Simulation summary

revPBE predicts that tetragonal Na$_2$Hg [I4/mcm, No. 140] (remark: doubtful) has a density of states within about 0.2 eV of the Fermi level of 0.391 states/eV per atom.